(10-10)-oriented ZnHfN<sub>2</sub> surface (R-3m, #166), film thickness 9.5 Å
functional: r²SCAN
surface energy σ: 2.2 J/m²

MoNi2Zn (P4/mmm), (110) surface, 7.4 Å film
functional: DFT-LDA
remark: doubtful: it includes the strain energy of another functional's geometry
surface energy σ: 2.6 J/m²

Rh2AgGa2 (P4/mbm), (100) surface, 3.5 Å film
functional: r²SCAN
surface energy σ: 1.6 J/m²

(100)-oriented Zr<sub>6</sub>PdIn surface (I4/mmm, #139), film thickness 8.8 Å
functional: r²SCAN
surface energy σ: 1.6 J/m²

(001)-oriented RhPt<sub>2</sub> surface (I4<sub>1</sub>/amd, #141), film thickness 17.4 Å
functional: WC
remark: doubtful: it includes the strain energy of another functional's geometry
surface energy σ: 2.6 J/m²

(11-20)-oriented Ag<sub>5</sub>Al<sub>3</sub> surface (R3m, #160), film thickness 7.3 Å
functional: EAM (force field)
surface energy σ: 1.1 J/m²

(100)-oriented Pt<sub>4</sub>Ni<sub>3</sub>Sn surface (I4/mmm, #139), film thickness 9.7 Å
functional: HSE
remark: doubtful: it includes the strain energy of another functional's geometry
surface energy σ: 1.6 J/m²

(100)-oriented CuIn<sub>2</sub>AsS<sub>2</sub> surface (I-4m2, #119), film thickness 4.1 Å
functional: MACE-MPA-0+D3(BJ) (machine-learned potential)
surface energy σ: 0.5 J/m²

(10-10)-oriented Zr<sub>2</sub>RuGa<sub>3</sub> surface (P6<sub>3</sub>/mmc, #194), film thickness 13.5 Å
functional: r²SCAN
surface energy σ: 1.6 J/m²

(100)-oriented ZrAuCu surface (I4mm, #107), film thickness 6.8 Å
functional: MACE-MPA-0 (machine-learned potential)
surface energy σ: 1.6 J/m²

(010)-oriented NbPtGe surface (Pnma, #62), film thickness 7.9 Å
functional: HSE
remark: doubtful: it includes the strain energy of another functional's geometry
surface energy σ: 2.1 J/m²

(11-20)-oriented TiAgIn surface (P6<sub>3</sub>/mmc, #194), film thickness 4.6 Å
functional: r2SCAN+D3(BJ)
surface energy σ: 1.3 J/m²

Hf5NbIn2 (I4/mmm), (100) surface, 6.5 Å film
functional: r²SCAN
surface energy σ: 1.7 J/m²

SrAg3Ga (I4mm), (100) surface, 4.7 Å film
functional: MACE-MPA-0 (machine-learned potential)
surface energy σ: 0.6 J/m²

(100)-oriented Ir<sub>5</sub>Pt surface (Cmmm, #65), film thickness 7.7 Å
functional: vdW-DF-cx
remark: doubtful: it includes the strain energy of another functional's geometry
surface energy σ: 3.6 J/m²

(101)-oriented La<sub>3</sub>Cu<sub>2</sub> surface (I4/mmm, #139), film thickness 10.7 Å
functional: GGA-PBEsol
surface energy σ: 1.1 J/m²